Calculated properties

Task: estimate the r2SCAN result for Mg2Pd3Sb (P-3m1).
Answer: lattice parameter a 4.546 Å, cell length c 5.553 Å, density 8.179 g/cm^3, average distance from each atom to its closest neighbor 2.747 Å, smallest first-neighbour distance of magnesium 2.734 Å and longest Mg bond length in the first coordination shell 3.233 Å

Q: What does PBEsol give for SrPtAl$_{2}$ (No. 160)?
A: The average volume per atom is 23 A^3/atom.

Q: What does PBEsol give for MgCuNi$_{2}$C (No. 123) (remark: without LO-TO splitting)?
A: The maximum zone-center phonon frequency (no LO-TO splitting) is 627 cm⁻¹.

Q: What does r2SCAN give for Nb$_{4}$VZn (No. 38)?
A: The average volume per atom is 17 A^3/atom.

Task: estimate the PBEsol result for LuAl3O6 (R3).
Answer: formation energy per atom -3.2 eV/atom

Task: estimate the HISS+SOC result for ordered InTe$_{0.5}$Se$_{0.5}$ (No. 8) (uniaxial strain ε = +1% along [010]).
Answer: computed energy gap 1.2 eV

Q: What does r2SCAN give for ordered Hf$_{0.75}$Ti$_{0.25}$O$_{2}$ (No. 12) (-1.6% (001) biaxial strain)?
A: The computed energy gap is 3.1 eV.

Task: estimate the PBEsol result for HfSnO$_{4}$ (No. 65) (-1.5% (100) biaxial strain).
Answer: strain energy per atom 9.860 meV per atom and average in-plane stress (tensile positive) -8.564 GPa

Task: estimate the PBEsol result for vanadium aluminum carbide (No. 166) (remark: without LO-TO splitting).
Answer: maximum zone-center phonon frequency (no LO-TO splitting) 737 cm⁻¹

Task: estimate the Stillinger-Weber (force field) result for ordered Cd$_{0.5}$Hg$_{0.25}$Zn$_{0.25}$Te (No. 115) (remark: without LO-TO splitting).
Answer: maximum zone-center phonon frequency (no LO-TO splitting) 258 cm⁻¹

Q: What does MS1 give for HfTiMoPd (No. 216)?
A: The computed energy gap is 0.0 eV.

Task: estimate the PET-MAD-S 1.6 (machine-learned potential) result for Rh2ZnGa (P4/mmm).
Answer: average volume per atom 13 A^3/atom